Computed values

Within DFT-PBEsol, Sc2AlN3 in I4/mmm (+4.5% uniaxial strain along [001], other dimensions held) is found to have a direction-averaged hole mass m_h (harmonic mean) of 0.327 m_0, a strain-induced change in total energy of 21.73 meV/atom and an axial stress under uniaxial loading (tensile positive) of 13.88 GPa.
Within GLLB-SC, germanium carbide in R-3m (+1.2% strain applied along the [0001] axis) is found to have a direction-averaged hole mass m_h (harmonic mean) of 0.300 m_0.
Al3PAs2 in P3m1 (biaxial ε_∥ = -1%, (10-10) plane) was studied in DFT (LDA), where its direction-averaged hole mass m_h (harmonic mean) equals 0.282 m_0.
wurtzite SiGe in P63mc (-0.8% biaxial strain in the (0001) plane) was studied in DFT-PBE, where its direction-averaged hole mass m_h (harmonic mean) equals 0.178 m_0.
AlBAs2 in R3m was studied in DFT-PBE, where its direction-averaged hole mass m_h (harmonic mean) equals 0.201 m_0.
O3-ScNaO2 (biaxial ε_∥ = +1%, (0001) plane) was studied in DFT-PBE (remark: doubtful), where its direction-averaged hole mass m_h (harmonic mean) equals 0.998 m_0.
ZnO in F-43m was studied in WC, where its direction-averaged hole mass m_h (harmonic mean) equals 0.341 m_0. Measurements on ZnO (P63mc) find a hole mass of 0.59 m_e (overall value).
Within DFT (r2SCAN), NbNaN2 in R-3m (remark: doubtful) is found to have a direction-averaged hole mass m_h (harmonic mean) of 0.342 m_0.